DFT results

At the HSE06+D3 level, Cs<sub>2</sub>ZnGeSe<sub>4</sub> [No. 121] shows a mean atomic volume of 29.2 Å3/atom.
At the RPBE level, the (001) surface of MgHf4N5 [I4/m] (slab: large) shows a DFT-RPBE adsorption energy E<sub>ads</sub> of H of -0.33 eV.
According to r2SCAN+rVV10, IrNb3Mo2Te8 [Cm] has a density ρ of 7.96 g/cm3, an energy above the convex hull of competing phases of 187 meV atom⁻¹, a cohesive energy of the solid of 4.57 eV/atom and a Fermi-level density of states of 0.43 per eV per atom.
According to r2SCAN+rVV10, Cs<sub>3</sub>Nb<sub>9</sub>Sb<sub>7</sub> [No. 38] has a density ρ of 6.66 g/cm3, an energy above the convex hull of competing phases of 96 meV atom⁻¹, a cohesive energy of the solid of 4.72 eV/atom and a Fermi-level density of states of 0.41 per eV per atom.
According to r2SCAN+rVV10, GeSbTe<sub>3</sub> [No. 166] (spin polarisation off) has a density ρ of 6.38 g/cm3, a cohesive energy of the solid of 2.94 eV/atom and a Fermi-level density of states of 0.528 per eV per atom.
According to r²SCAN, Cu<sub>3</sub>MgGaGeO<sub>6</sub>(100) [No. 5] has a surface energy σ of 0.88 J/m^2.
According to r2SCAN+rVV10, HgPo [No. 216] has a ΔH<sub>f</sub> of -0.02 eV/atom.
According to GGA-PBEsol, BaIrAs<sub>2</sub> [No. 63] has a ΔH<sub>f</sub> of -0.75 eV/atom.
According to r²SCAN, ScTa<sub>24</sub>As<sub>16</sub>S<sub>16</sub> [No. 6] has a shear modulus of 59 GPa and a Young's modulus E of 144 GPa.
According to r2SCAN+rVV10, Sr<sub>4</sub>ThO<sub>4</sub>N [No. 139] has a density ρ of 6.48 g/cm3, an energy above the convex hull of competing phases of 53 meV atom⁻¹, a cohesive energy of the solid of 5.77 eV/atom and a Fermi-level density of states of 0.14 per eV per atom.
At the r²SCAN level, SrAcAlTiO<sub>6</sub>(100) [No. 131] shows a surface energy σ of 1.68 J/m^2.
In experiments on Cs2O (R-3m), the band gap is 2.0 eV (n-type). At the HSE level, Cs<sub>2</sub>O [No. 164] shows a calculated electronic band gap of 2.09 eV.
At the r²SCAN level, Zr<sub>6</sub>Ni<sub>16</sub>Si<sub>7</sub> [No. 225] (elements: metals) shows a formation energy E<sub>f</sub> of the most favorable swap defect between two different elements of 1.35 eV.
According to HSE, SrBe<sub>2</sub>P<sub>2</sub> [No. 139] has a mean atomic volume of 16.7 Å3/atom.
At the RPBE level, the (001) surface of Ti2TaPtC2Bi [P2/m] (slab: large) shows a DFT-RPBE adsorption energy E<sub>ads</sub> of H of -0.01 eV.
At the r²SCAN level, Ta<sub>3</sub>Re<sub>2</sub> [No. 139] shows a density ρ of 18.42 g/cm3, a cohesive energy of the solid of 8.16 eV/atom and a Fermi-level density of states of 0.238 per eV per atom.
At the r2SCAN+U level, YFe<sub>2</sub>O<sub>5</sub> [No. 59] shows a calculated electronic band gap of 0.09 eV.
According to r2SCAN+rVV10, the (001) surface of NiSi3 [P21/m] (no spin) has an electron work function of 4.61 eV.
At the r²SCAN level, Fe3CuAl4 [P4/mmm] (remark: the magnetic order is undecided) shows a magnetization M of 0.30 μ_B/atom.
According to DD-r2SCANH with spin-orbit coupling, Sr2Al2C2O [R-3m] has a smallest vertical gap relative to the band gap E<sub>g</sub>, both from DD-r2SCANH of 0.78 eV.
According to HSE06+TS (on r2SCAN+D4's structures), LiBiO<sub>2</sub>(OH)<sub>2</sub> [No. 12] (scheme: MBD-FI, parts: layers) (remark: unreliable with an alkali metal) has a HSE06+TS exfoliation energy of 67.2 meV Å⁻².
At the r²SCAN level, CeTm<sub>2</sub>Co [No. 62] shows a ΔH<sub>f</sub> of -0.16 eV/atom.
According to r²SCAN, the (10-10) surface of Pt2Sb3 [R-3] has an electron work function of 4.67 eV.
According to r2SCAN+rVV10, Ag<sub>3</sub>InSb<sub>2</sub>S<sub>6</sub> [No. 146] has a density ρ of 4.78 g/cm3, an energy above the convex hull of competing phases of 60 meV atom⁻¹ and a cohesive energy of the solid of 3.32 eV/atom.